Simulation summary

We ran r²SCAN on CaAu4Sb (F-43m) and found that its EFG tensor eigenvalue V_zz for Au is -26.4 ×10²¹ V/m², its Au-site field-gradient asymmetry parameter is 0.00, its Au NQCC (absolute value) is 349 MHz and its highest zero-field quadrupole resonance frequency of the Au nuclei is 175 MHz. When Sc2MgAu (P4/mmm) is calculated with r²SCAN, the EFG tensor eigenvalue V_zz for Au is -14.5 ×10²¹ V/m², the Au-site field-gradient asymmetry parameter is 0.00, the Au NQCC (absolute value) is 191 MHz and the highest zero-field quadrupole resonance frequency of the Au nuclei is 95.6 MHz. We ran HSE06 + spin-orbit coupling on CsLaZnTe3 (Cmcm) and found that its ratio of a-axis electrical conductivity to relaxation time at 900 K without doping is 4.4e-05 ×10¹⁸ per Ω m s, its σ_b/τ (undoped, 900 K) is 3.6e-06 ×10¹⁸ per Ω m s and its intrinsic c-axis conductivity per unit relaxation time (σ_c/τ) at T = 900 K is 1.1e-05 ×10¹⁸ per Ω m s. When Cd2Sn2Sb3As (C2) is calculated with r2SCAN+rVV10, the one-dimensional rms displacement of Cd atoms at 0 K is 0.048 Å, the one-dimensional rms displacement of Sn atoms at 0 K is 0.041 Å, the one-dimensional rms displacement of Sb atoms at 0 K is 0.042 Å and the one-dimensional rms displacement of As atoms at 0 K is 0.045 Å. We ran r2SCAN+rVV10 on GeF2 (P2_12_12_1) and found that its one-dimensional rms displacement of Ge atoms at 0 K is 0.050 Å and its one-dimensional rms displacement of F atoms at 0 K is 0.076 Å. We ran r2SCAN with HSE06 band edges on Au3In deposited on Ga2AsSb(001) (remark: this method failed its lab check) and found that its Φ_Bn is 0.25 eV and its Φ_Bp is 0.17 eV. When TeO2(110) deposited on SrCl2(110) is calculated with r2SCAN+rVV10 with HSE06 band edges, the barrier height for holes going from the film to the substrate is 0.51 eV and the barrier height for electrons going from the substrate to the film is -2.01 eV. We ran r2SCAN with HSE06 band edges on W deposited on Ga2AsSb(001) (remark: this method failed a lab check: a barrier's change between two contacts on one III–V crystal; this method failed a lab check: a barrier's change between two nitrides or other such compounds on Si or Ge) and found that its Φ_Bn is 0.17 eV and its Φ_Bp is 0.24 eV. We ran r²SCAN on MgZnS2 (Cm) and found that its square root of the a-axis mean-square displacement of Mg at 298 K is 0.109 Å, its b-axis RMS displacement of Mg at 298 K is 0.109 Å, its rms thermal displacement of Mg atoms parallel to c at 298 K is 0.109 Å, its square root of the a-axis mean-square displacement of Zn at 298 K is 0.107 Å, its b-axis RMS displacement of Zn at 298 K is 0.109 Å and its rms thermal displacement of Zn atoms parallel to c at 298 K is 0.110 Å. When Sr2Au2BiP (P-6m2) is calculated with r2SCAN+rVV10, the Bi NQCC (absolute value) is 374 MHz and the highest zero-field quadrupole resonance frequency of the Bi nuclei is 62.3 MHz. We ran r²SCAN on KNa(O2)2 (P2/c) and found that its K-site field-gradient asymmetry parameter is 0.04 and its Na-site field-gradient asymmetry parameter is 0.24. When Ba2Pt4AuIn3 (P-4m2) is calculated with r²SCAN, the EFG tensor eigenvalue V_zz for Au is 4.69 ×10²¹ V/m² and the Au-site field-gradient asymmetry parameter is 0.00. We ran r²SCAN on MoFeIr2 (I4/mmm) and found that its EFG tensor eigenvalue V_zz for Ir is 4.47 ×10²¹ V/m², its Ir-site field-gradient asymmetry parameter is 0.00, its Ir NQCC (absolute value) is 88.2 MHz and its highest zero-field quadrupole resonance frequency of the Ir nuclei is 44.1 MHz. We ran HSE06 + spin-orbit coupling on conduction electrons in warwickite-type MgScO(BO3) and found that its peak thermoelectric power factor per relaxation time at 300 K is 9.4 ×10¹⁰ W/(m K² s), its peak thermoelectric power factor per relaxation time at 600 K is 15 ×10¹⁰ W/(m K² s) and its peak thermoelectric power factor per relaxation time at 900 K is 16 ×10¹⁰ W/(m K² s). When the 193Ir nuclear gamma resonance (NGR) spectrum of BaIr2BP (I4mm) is calculated with r²SCAN, the Ir quadrupole splitting is 2.57 mm/s, the EFG tensor eigenvalue V_zz for Ir is 15.2 ×10²¹ V/m² and the Ir-site field-gradient asymmetry parameter is 0.80. We ran r²SCAN on a BaIn gate electrode on a-SiO2 (remark: a learned potential made the glass; the effective work function missed its lab check) and found that its unrelaxed work of separation is 1.873 J/m2. When Mg4MnO5 (C2/m) is calculated with r2SCAN + spin-orbit coupling, the Mn orbital moment for magnetization along [0.66 −0.02 1] is 0.002 Bohr magnetons and the Mn orbital moment for magnetization along [1 −0.20 −0.98] is 0.003 Bohr magnetons. We ran HSE06 on Na3Cd3OsO8 (R-3m) and found that its max abs(m) in Os atomic spheres is 0.53 Bohr magnetons. We ran r²SCAN on the 197Au Mössbauer spectrum of AgAuP4 (Cmmm) and found that its Au quadrupole splitting is 4.38 mm/s, its EFG tensor eigenvalue V_zz for Au is 41.3 ×10²¹ V/m² and its Au-site field-gradient asymmetry parameter is 0.00. We ran r²SCAN on Li2MgPuO4 (I-4m2) and found that its magnetic moment at the Pu site is 3.52 Bohr magnetons. We ran r²SCAN on Zr4CoAu (P4/mmm) and found that its EFG tensor eigenvalue V_zz for Au is -18.3 ×10²¹ V/m² and its Au-site field-gradient asymmetry parameter is 0.00. We ran r²SCAN on Sr2LaIrO6 (R-3) and found that its T_Curie is 113 K, its quadratic spin-wave dispersion coefficient is 202 meV Å² and its exchange stiffness constant A_ex is 1.1 pJ/m. We ran r2SCAN + spin-orbit coupling on Hf6CrSb2 (P-62m) and found that its magnetic anisotropy constant K is -0.0075 MJ/m³ and its E_MCA is -0.0089 meV per magnetic atom. When V2WFe (P4/mmm) is calculated with r²SCAN (remark: metallic, and in good metals electrons carry most of the heat), the κ_L,min is 1.0 W m⁻¹ K⁻¹. When BaIrF6 (R-3) is calculated with r²SCAN, the EFG tensor eigenvalue V_zz for Ir is -42.3 ×10²¹ V/m² and the Ir-site field-gradient asymmetry parameter is 0.07. We ran r2SCAN + spin-orbit coupling on holes in BiP5 (P21/m) (remark: The undoped crystal's own electrons and holes change the coefficient by 10 μV/K or more up to 10²⁰ per cm³ at 300 K, up to 10²⁰ at 600 K and up to 10²⁰ at 900 K, and the second set's often at heavier doping and lower temperature too. Those values, of which some even have their sign reversed, hang on the overlap, and on giving electrons and holes the same relaxation time. r2SCAN can close a real gap. HSE06 gives these bands no gap) and found that its Seebeck coefficient (1e+19 cm⁻³ doping, 900 K) is -1 uV/K. We ran r2SCAN+rVV10 with HSE06 band edges on Bi2Te3(0001) deposited on Sb2Se3(101) and found that its barrier height for holes going from the film to the substrate is 0.63 eV and its barrier height for electrons going from the substrate to the film is -0.63 eV. We ran r²SCAN on Mg3BeAl8O16 (P6_3mc) and found that its scattering efficiency of the strongest Raman-active phonon is 3.3 ×10⁻⁹ per cm per sr and its Raman scattering efficiency integrated over the whole spectrum is 20 ×10⁻⁹ per cm per sr. We ran HSE06 on a N_Se center in rhombohedral Bi2Se3 (R-3m) (Wyckoff 6c, x = 0, y = 0, z = 0.21) and found that its transition level ε(3+/-) measured from the VBM is 0.21 eV and its transition level ε(3+/-) measured down from the CBM is 0.66 eV. We ran r2SCAN + spin-orbit coupling on Fe5Pt4 (I4/mmm) and found that its magnetic anisotropy constant K is -1.58 MJ/m³ and its E_MCA is -0.25 meV per magnetic atom. We ran r²SCAN on high-BaSi2O5 (temp. 300 K) and found that its upper cut-off frequency enclosing 50% of the integrated spectral thermal conductivity κ(ω) is 109 cm-1. When HgZn3Se4 (Pmn21) is calculated with r2SCAN+rVV10 and r2SCAN, the effective mass of the hole polaron is 0.72 m₀.